Computed values

crystal	symmetry	case	method	result
CdFr4P2	R-3m	-	r2SCAN	θD from the mean sound velocity 93.91 K
Ni6HfGe6	P6/mmm	-0.75% biaxial strain parallel to (0001)	GAM	volume per atom 13.0 Å³ per atom
SnPbK2GeTe4	Cm	-	r2SCAN	strong optical absorption onset E_onset at 10 μm⁻¹ 1.411 eV; spectral reflectance at 589 nm 34.74 %; 589 nm refractive index 3.383; 193 nm refractive index 1.090; k (193 nm) 1.633
ZnSnTe2	P63mc	-	rev-vdW-DF2	formation energy per atom -0.23 eV per atom